{"formula": "Mn2Co4AlGe", "sg": "P4/mmm", "case": "+3% uniaxial strain along [001]", "xc": "PET-OMat-S (machine-learned potential)", "strain energy per atom [meV/atom]": 5.479, "uniaxial normal stress (compression negative) [GPa]": 4.915}
{"formula": "monoclinic YNbSe₄", "sg": "C2/c", "case": "+1.5% (100) biaxial strain", "xc": "r²SCAN", "strain energy per atom [meV/atom]": 3.741, "avg. in-plane stress (+ = tension) [GPa]": 1.663}
{"formula": "trigonal SiBi₄Se₇", "sg": "P3̄m1", "case": "-4.5% (0001) biaxial strain", "xc": "r2SCAN+rVV10", "strain energy per atom [meV/atom]": 35.30, "avg. in-plane stress (+ = tension) [GPa]": -4.776}
{"formula": "tetragonal Fe₅Ga₂Si", "sg": "I4/mmm", "case": "+0.75% (001) biaxial strain", "xc": "PBEsol", "strain energy per atom [meV/atom]": 1.236, "avg. in-plane stress (+ = tension) [GPa]": 2.613}
{"formula": "FeNb2S6", "sg": "Cm", "case": "+0.8% uniaxial strain along [010]", "xc": "r2SCAN+D3(BJ)", "strain energy per atom [meV/atom]": 0.539, "uniaxial normal stress (compression negative) [GPa]": 1.182}
{"formula": "trigonal ordered Ga₀.₂₅Al₀.₇₅As₀.₂₅Sb₀.₇₅", "sg": "P3m1", "case": "+1% (101̄0) biaxial strain", "xc": "PET-OMAD-S (machine-learned potential)", "strain energy per atom [meV/atom]": 1.850, "avg. in-plane stress (+ = tension) [GPa]": 1.064}
{"formula": "monoclinic La₃In₄Ge₂", "sg": "C2/m", "case": "ε_biax = +3% in the (001) plane, all other strains zero", "xc": "PET-OMAD-S (machine-learned potential)", "strain energy per atom [meV/atom]": 19.41, "avg. in-plane stress (+ = tension) [GPa]": 3.566}
{"formula": "Ag2ZnSiSe2Te2", "sg": "C2", "case": "+2% uniaxial strain along [100]", "xc": "r²SCAN", "strain energy per atom [meV/atom]": 1.366, "uniaxial normal stress (compression negative) [GPa]": 0.851}
{"formula": "orthorhombic Ag₂HgGeSe₄", "sg": "Pmn2₁", "case": "+1% (001) biaxial strain", "xc": "r²SCAN", "strain energy per atom [meV/atom]": 1.095, "avg. in-plane stress (+ = tension) [GPa]": 0.720}
{"formula": "trigonal Hg₅ZnSe₅Te", "sg": "P3", "case": "+2% (0001) biaxial strain", "xc": "PET-MAD-S 1.6 (machine-learned potential)", "strain energy per atom [meV/atom]": 5.891, "avg. in-plane stress (+ = tension) [GPa]": 1.583}
{"formula": "ErOF", "sg": "R-3m", "case": "+2% biaxial strain in the (0001) plane", "xc": "PET-OMat-S (machine-learned potential)", "strain energy per atom [meV/atom]": 7.881, "avg. in-plane stress (+ = tension) [GPa]": 4.841}
{"formula": "cubic W₃Au", "sg": "Pm3̄n", "case": "-0.8% uniaxial deformation along [111]", "xc": "EAM (force field)", "strain energy per atom [meV/atom]": 0.970, "uniaxial normal stress (compression negative) [GPa]": -2.272}
{"formula": "trigonal LaPtAlO₆", "sg": "P312", "case": "ε_biax = -3% in the (101̄0) plane, all other strains zero", "xc": "MACE-MPA-0 (machine-learned potential)", "strain energy per atom [meV/atom]": 22.06, "avg. in-plane stress (+ = tension) [GPa]": -9.399}
{"formula": "rhombohedral ordered AlP₀.₈Sb₀.₂", "sg": "R3m", "case": "+1.5% strain along the [0001] axis, no transverse cell relaxation", "xc": "r²SCAN", "strain energy per atom [meV/atom]": 2.550, "uniaxial normal stress (compression negative) [GPa]": 2.426}
{"formula": "rhombohedral Pb₃SnMgTe₅", "sg": "R3m", "case": "-2% uniaxial deformation along [112̄0]", "xc": "PET-OMAD-S (machine-learned potential)", "strain energy per atom [meV/atom]": 1.456, "uniaxial normal stress (compression negative) [GPa]": -0.733}
{"formula": "Hg4SSeTe2", "sg": "I-4", "case": "+2.4% biaxial strain in the (100) plane", "xc": "PBEsol", "strain energy per atom [meV/atom]": 3.807, "avg. in-plane stress (+ = tension) [GPa]": 0.872}